Calculations on the (10-10) Ni7B3 surface (P63mc) with learned potential, on a structure that it relaxed and DFT didn't yield a MLIP adsorption energy of H (MLIP-relaxed structure, no DFT relaxation) of -0.39 eV. Calculations on actinium sesquioxide (P-3m1) with r2SCAN yield a hydrogenic donor ionization energy ED of 10.3 meV, an effective donor Bohr radius aD of 28.9 angstrom and an ε_static (point-charge screening) of 24.1.